First-principles data

baddeleyite (ZrO₂), native zirconium interstitial (Zrᵢ), net spin moment: 0 μB for charge 0, 1 μB for charge -1, metastable defect configuration for charge 0
functional: HSE06 hybrid DFT
remark: the host also self-traps holes; such energies were too low in their lab check
vertical emission energy if radiative (hole capture at charge -1): 4.19 eV